Computed values

Rb3Sb2Br9 (P-3m1) was studied in r2SCAN+rVV10, where its energy above the convex hull equals 14 meV atom⁻¹, its cohesive energy of the solid equals 2.80 eV/atom, its mass per unit volume equals 4.07 g/cm^3 and its formation enthalpy with spin-orbit coupling equals -1.268 eV/atom.
MgMn2Ge4O12 (C2) was studied in r2SCAN+U, where its energy above the convex hull equals 65 meV atom⁻¹ and its mass per unit volume equals 4.50 g/cm^3.
TlVSbCl6 (P312) was studied in r2SCAN+U+rVV10 shifted to the HSE06 gap, where its static refractive index n(0) equals 1.99, its electronic dielectric constant equals 3.97, its index of refraction at 589 nm equals 2.08, its Δn(λ → ∞) equals 0.027, its birefringence Δn at 589 nm equals 0.031 and its Abbe coefficient equals 14.
Within r2SCAN+rVV10, Ba3As2O (Pbam) is found to have an electron density-of-states effective mass of 2.3 m0, a N_c at 300 K of 9e+19 cm^-3, an energy distance from the lowest conduction band to the next of 0.00 eV, an effective mass of a hole (m*_h) of 0.55 m0, a m_dh* of 0.69 m0 and an effective density of states at the valence band edge at 300 K of 1.4e+19 cm^-3.
Within r2SCAN, the Pd-Cu-Au compound PdCu9Au2 (P4/mmm) is found to have a 450 nm reflectance of 56 %, a 550 nm reflectance of 65 %, a 633 nm reflectance of 71 % and a 650 nm reflectance of 72 %.
MgCoP2O7 (C2) was studied in HSE06, where its computed minimum direct band gap equals 5.05 eV.
RbAgZnSe2 (Cmme) was studied in r2SCAN+rVV10 shifted to the HSE06 gap, where its index of refraction for a-polarized light (589 nm) equals 2.50, its RI at 589 nm (along b) equals 2.38 and its real part of the refractive index for E ∥ c at 589 nm equals 2.49.
body-centered tetragonal Sn (I4/mmm) was studied in HSE06, where its computed band-gap energy equals 0.00 eV. Experimentally, Sn (α (gray tin)) has a band gap of 0.0 eV.